crystal	space group	system	method	remark	result
cristobalite-like GeSe2	I-42d	C_{Se}	G0W0 from r2SCAN + r2SCAN+rVV10 relaxation energies	not converged with the cell's size; not checked against measurements	transition level ε(+/-) measured from the VBM 0.92 eV
near-interface Si dangling bond with two O and one Si back-bonds at SiO2 on Si(110)	-	1.4 Å into the amorphous SiO2 from interface 1, total charge 0, reaction: among the atoms of Si• + H2S, a step that breaks S-H and forms Si-H	LC-ωPBE	one path at one site in one model; a more direct path may be much lower; the reactants have a lower arrangement; not checked against measurements	forward barrier height 0.31 eV